DFT results

Co₃N (cobalt nitride) in P6₃22, #182 by PBEsol (remark: doubtful) → theoretical density 8.588 g/cm³ [measured: Co3N (hexagonal close-packed): density = 7.92 g/cm³]
Sc₂InN₃ (scandium indium nitride) in C2/m, #12, ordering with C2/m symmetry, 50% of pairs unlike by PBEsol → theoretical density 5.851 g/cm³, average nearest-neighbor distance ⟨d_NN⟩ 2.234 Å, a-axis lattice constant 16.60 Å, cell length b 3.212 Å, lattice parameter c 5.560 Å, angle between the a and c axes of the conventional cell 109.1 deg
α-LiMgP by PBEsol → theoretical density 1.944 g/cm³, average nearest-neighbor distance ⟨d_NN⟩ 2.584 Å, a-axis lattice constant 5.968 Å, mean distance d_avg of the 4 nearest atoms from the Mg site 2.584 Å [measured: a = 6.003 Å (MgAgAs type)]
C2 Ge2 Si3 Zr1 in Cm, #8 by PBEsol → theoretical density 4.876 g/cm³, average nearest-neighbor distance ⟨d_NN⟩ 2.075 Å, a-axis lattice constant 10.12 Å, cell length b 3.050 Å, lattice parameter c 7.713 Å, angle between the a and c axes of the conventional cell 99.39 deg
Ba1 O8 Sc2 Si2 in P3̄c1, #165 by PBE → theoretical density 3.073 g/cm³, average nearest-neighbor distance ⟨d_NN⟩ 1.777 Å, a-axis lattice constant 5.557 Å, lattice parameter c 16.62 Å, mean distance d_avg of the 6 nearest atoms from the Ba site 2.813 Å
SnVS2Se2 in P-6m2 by PBE+D3(BJ) → theoretical density 5.469 g/cm³, average nearest-neighbor distance ⟨d_NN⟩ 2.560 Å, a-axis lattice constant 3.456 Å, lattice parameter c 11.50 Å, mean distance d_avg of the 6 nearest atoms from the Sn site 2.701 Å
SrCuSnO₄ (strontium copper tin oxide) in I4mm, #107 by PBEsol → theoretical density 6.329 g/cm³, average nearest-neighbor distance ⟨d_NN⟩ 2.072 Å, a-axis lattice constant 3.798 Å, lattice parameter c 12.15 Å, mean distance d_avg of the 4 nearest atoms from the Sr site 2.440 Å
Li3Ga in Fm-3m by PBEsol → theoretical density 2.423 g/cm³
TiC in P63mc by r2SCAN → theoretical density 4.176 g/cm³, average nearest-neighbor distance ⟨d_NN⟩ 2.044 Å, a-axis lattice constant 3.557 Å, lattice parameter c 8.694 Å, mean distance d_avg of the 4 nearest atoms from the Ti site 2.073 Å [measured: TiC (cubic, Fm-3m): density = 4.9 g/cm³]
alpha′-CoFe by PBE → theoretical density 8.229 g/cm³, average nearest-neighbor distance ⟨d_NN⟩ 2.469 Å, a-axis lattice constant 2.850 Å, minimum distance from Co to any other atom 2.469 Å [measured: density = 8.23 g/cm³ (wairauite, calculated from X-ray cell), a = 2.86 Å (wairauite)]
Mg3ZnSe4 in P3m1 by PBEsol → theoretical density 3.742 g/cm³, average nearest-neighbor distance ⟨d_NN⟩ 2.518 Å, a-axis lattice constant 4.147 Å, lattice parameter c 13.54 Å, mean distance d_avg of the 4 nearest atoms from the Mg site 2.555 Å
SnReTe₄ (tin rhenium telluride) in P2/m, #10 by rev-vdW-DF2 → theoretical density 8.022 g/cm³, average nearest-neighbor distance ⟨d_NN⟩ 2.737 Å, a-axis lattice constant 6.049 Å, cell length b 3.639 Å, lattice parameter c 7.715 Å, angle between the a and c axes of the conventional cell 96.48 deg